DFT results

We ran r²SCAN on Ge2 Na1 P3 Si1 [Pmc2₁, #26] and found that its mass density is 3.11 g/cm³, its E_compound − E_competing phases is -20 meV per atom and its energy of cohesion is 3.67 eV atom⁻¹.
When In1 Sb2 Tl1 [I4̄2d, #122] is calculated with r²SCAN+rVV10, the mass density is 6.55 g/cm³, the E_compound − E_competing phases is 79 meV per atom, the energy of cohesion is 2.68 eV atom⁻¹ and the DOS(E_F) is 0.01 per eV per atom.
When Gd1 Rb1 Se3 Zn1 [Cmcm, #63] is calculated with r²SCAN+rVV10, the mass density is 5.31 g/cm³, the E_compound − E_competing phases is -3 meV per atom and the energy of cohesion is 4.10 eV atom⁻¹.
When Hg2 Zn1 [P6₃/mmc, #194] is calculated with r²SCAN+rVV10, the mass density is 12.36 g/cm³, the energy of cohesion is 0.96 eV atom⁻¹ and the DOS(E_F) is 0.37 per eV per atom.
When beta-trilithium nitride is calculated with r²SCAN, the mass density is 1.72 g/cm³, the E_compound − E_competing phases is 8 meV per atom and the energy of cohesion is 2.82 eV atom⁻¹. As measured, Li3N (hexagonal, P6/mmm) has a density of 1.2954 g/cm³.
We ran r²SCAN+U+rVV10 on CoCrCl6 [R3] and found that its mass density is 3.17 g/cm³ and its E_compound − E_competing phases is 47 meV per atom.
We ran r²SCAN on C19 Ta20 [C2/m, #12] and found that its mass density is 14.45 g/cm³, its E_compound − E_competing phases is 8 meV per atom, its energy of cohesion is 8.48 eV atom⁻¹ and its DOS(E_F) is 0.28 per eV per atom.
We ran r²SCAN+rVV10 on half-Heusler MgNiSb [F4̄3m, #216] and found that its mass density is 6.26 g/cm³, its E_compound − E_competing phases is -49 meV per atom, its energy of cohesion is 3.61 eV atom⁻¹ and its DOS(E_F) is 0.47 per eV per atom.